Task: estimate the harmonic transition-state theory on optB88-vdW//rev-vdW-DF2 result for the elementary step chd* → cyclo[CH₂CHCHCHCHCH]* + H* on Ru(0001) with coadsorbed C₂H₅ at 4.9 per nm² (1.02 nm² cell, chd: 1,3-cyclohexadiene) (remark: the same calculation in rev-vdW-DF2 missed its lab check on clean surfaces' barriers; the layer has a lower arrangement that the search missed; the layer rearranges into a higher form than its reference, and a lower one may exist; the search may have missed a lower arrangement of the layer; may be too fast, as any rise to the separated fragments isn't counted).
Answer: log10 kf(200 °C) in s⁻¹ 9.6, log10 kf(300 °C) in s⁻¹ 10.3 and log10 kf(400 °C) in s⁻¹ 10.7

Q: What does RPBE//r2SCAN+rVV10 give for the reaction Zr* + 4 F* + 2 CH3COOH(g) → Zr vacancy + ZrF2(CH3COO)2(g) + 2 HF(g) at a top Zr atom (originally bonded to 6 F) on (100) crystal plane of beta-phase ZrF₄, as a surface (cell area 1.54 nm²) (remark: r2SCAN+rVV10 missed its lab check on which materials etch)?
A: The net reaction energy per atom removed is 1.34 eV.

Q: What does ωB97X-D3(BJ) give for the ligand redistribution IrH₃F₃(g) + BH₃(g) → IrH₄F₂(g) + BH₂F(g) (remark: a species has a lower, rearranged form; a species is a high-lying quartet, not what would really form)?
A: The distance between the Ir and F atoms of the reacting bond in the first reactant is 1.91 Å, the Ir-F Mayer BO (reacting bond, reactant 1) is 0.81 and the Hirshfeld charge of Ir in the first reactant is 0.54 e.

Task: estimate the HSE06 on r2SCAN geometries result for an O atom (bonded to 2 Ga and 1 Zn; 3.52 Å from the defect) at interstitial H (charge -1; as H on metal; nearest metals Ga at 1.6 Å, Zn at 2.2 Å, Ga at 2.5 Å, Zn at 2.9 Å and Zn at 3.0 Å) in amorphous Ga-Zn-O with Ga:Zn = 1:1 (remark: such values missed their lab check; a learned potential made the glass; usually not the lowest form at this charge; the sign means little, as η is near 1).
Answer: oxygen-17 quadrupolar coupling C_Q 5.29 MHz

Q: What does rev-vdW-DF2 give for the band of the N-C stretch of CH3 bonded to N (mixed with the C-C stretch of CH3 bonded to C; one mode per cell) at the reacting site after the step (O)2Hf(NEtMe)2* + H2O → (O)2Hf(NEtMe)(OH)* + HNEtMe (earlier: Hf(NEtMe)4 binds at O-H and loses NEtMe as HNEtMe, then the grafted group loses NEtMe as HNEtMe to another O-H) on amorphous SiO2 with 4.1 OH per nm² (1.5 nm² cell) (remark: such values missed their lab check in r2SCAN+rVV10; one small patch, and a learned potential made the glass; the product may have lower forms)?
A: The harmonic vibrational frequency is 976 1/cm.

Q: What does RPBE//r2SCAN+rVV10 give for the removal of one surface atom as SiF3(g) on 4H-SiC(000-1) with one H on each top C atom, after adsorbing 3.1 HF per nm² (cell area 0.98 nm²) (remark: not checked against measurements; a rebuilt layer, which a real surface needn't reach; an upper bound; on the hexagonally stacked one of this polytype's two terraces)?
A: The removal energy of the most easily removed site found, with surface species providing any ligands is 3.24 eV.

Q: What does HSE06 ΔSCF on r2SCAN+rVV10 geometries give for an O atom (bonded to C and Si, and to Si of the surface; O-C 1.45 Å, O-Si 1.99 Å, O-surface Si 1.65 Å) of intact adsorbed Si(OEt)4 on bare β-Si3N4(0001) (coverage 0.67 per nm²) (remark: its lab check passed, but had no case like this; the surface is metastable, as it has a lower form; partly dissociated, with a bond stretched by over 18%)?
A: The O 1s binding energy (referenced to the vacuum level of the adsorbate-free surface, calibrated to one measured line) is 538.52 eV.

Q: What does r2SCAN on r2SCAN+rVV10 geometries give for one triplet O2 molecule in amorphous-phase HfO₂ (at the bottleneck of one simulation cell, centered 1.52 Å from the nearest atom of the unperturbed glass, shortest guest–host contact O···O 2.11 Å) (remark: not checked against measurements; a learned potential made the glass; bonds of the glass change; the search can miss sites where the gas takes an electron or reacts; for the intact gas, which may also react with the glass; the gas only turns or shifts at the saddle; the gas is partly an ion, which semilocal DFT favours; some of the gas's spin passes to the glass; a lower path may be missing)?
A: The overall permeation barrier along the optimal minimum-energy path (MEP) through the glass, referenced to the isolated gas species is 4.18 eV and the ETS − E_min for diffusion (TS: highest point of the easiest path through the glass, min: lowest-energy site) is 2.09 eV.

Task: estimate the r2SCAN+rVV10 result for a single Al adatom at an A-type step on Al(111) with Bi in every other edge site (remark: the adatom is metastable, as it's lower once it enters or rearranges the surface; the added element's arrangement is assumed).
Answer: dNN(Al) at the step foot 2.70 Å and magnitude of the Hirshfeld spin moment at the step's foot 0.00 Bohr magnetons

Task: estimate the r²SCAN result for a defect pair of Si replacing Hf and a vacant O site in HfZrO₄ (space group Pc) (2Hf+1Zr-coordinated O site (mean 2.11 Å), net spin polarization 0 μB in the 0 charge state and 1 μB in the -1 charge state, 0 state taken in its metastable configuration) (remark: the host also self-traps holes; such energies were too low in their lab check).
Answer: vertical PL energy, valence band hole captured by the defect at q = -1 2.79 eV

Q: What does HISS give for V_O with added N near the a-HfO₂/a-InGaZn₄O₇ interface (2.7 Å into the a-InGaZn₄O₇ from interface 1) (remark: one site in one model; one charge is only metastable; the glass itself may hold the carrier; the defect moves or rebonds away from this site; includes a wider rearrangement of the stack; an unsure charge correction; its depth differs with its charge; the same calculation in HSE06 missed its lab check)?
A: The +3/+2 trap level above the valence band edge of amorphous InGaZn₄O₇ is 3.52 eV.

Q: What does HSE06-D3(BJ)//r2SCAN+rVV10 with a ωB97M-V cluster correction give for the reaction SiH3(g) + Cl* → SiH3Cl(g) (abstraction by a radical) at a surface Sn atom next to Ge on Cl-covered Ge(001)-2×1 (surface supercell of 2.56 nm²) (remark: not checked against measurements)?
A: The ΔE_rxn from the separated reactants to the separated products is -1.36 eV, the ΔE_rxn from the separated reactants to the adsorbed products, prior to desorption is -1.70 eV and the E_des (product) is 0.33 eV.

Task: estimate the HSE06-D3(BJ)//r2SCAN+rVV10 result for a neutral Sc atom on Al's site in AlN(11-20) (clean surface) (simulation cell of area 1.07 nm²) (remark: its k-points omit Γ, so the gap may be too wide).
Answer: calculated gap of the thin slab with its surface states (with Sc in the fifth atomic layer) 4.77 eV, highest occupied level of the slab (with Sc in the fifth atomic layer, relative to vacuum) -6.59 eV and lowest unoccupied level of the slab (with Sc in the fifth atomic layer, relative to vacuum) -1.82 eV

Q: What does a mean-field microkinetic model on rev-vdW-DF2 (worse than guessing on published processes) give for thermal ALD of Ni on Ni(111) from Ni(Me-amd)2, then O2, then H2 (doses: 10 Pa for 2 s then 100 Pa for 10 s then 100 Pa for 10 s, with 5 s purges, Me-amd: N,N'-dimethylacetamidinate) (remark: this model missed its lab check; may miss an oxide, with no Hubbard U; the model has no sink for the precursor's carbon, so any that stays limits growth; no sign that the precursor is stable; the precursor may go on decomposing, so the real window may end far lower; the film may be impure)?
A: The upper edge of the ALD window within the scanned range of 50 to 400 °C is 400 °C.

Q: What does LAK on r2SCAN geometries give for an In atom (bonded to 4 O; to 5 O without the defect; 2.44 Å from the defect) at an O vacancy holding one H (charge +1; as H on metal; the missing O was bonded to 1 In and 2 Ga; nearest metals Ga at 1.9 Å, Ga at 1.9 Å, In at 2.4 Å, In at 3.4 Å and Ga at 3.5 Å) in amorphous In-Ga-O with In:Ga = 1:1 (remark: such values missed their lab check, which had only other elements; a learned potential made the glass)?
A: The nuclear quadrupole interaction constant C_Q(¹¹⁵In) is -258 MHz.

Q: What does HSE06 give for Fe_i near the SiO₂/Si(001) interface in model 2 (1.5 Å into the Si from interface 1, bonded to 4 O at charge +2, bonded to 6 Si at charge -2, Fermi level at the VBM of Si, against bcc Fe) (remark: one site in one model; includes a wider rearrangement of the stack; the defect moves or rebonds away from this site; a charge may be bound only by the small cell; a hybrid's energy for a metal is a doubtful reference; not checked against measurements)?
A: The ΔHf (q = +1) is 1.04 eV.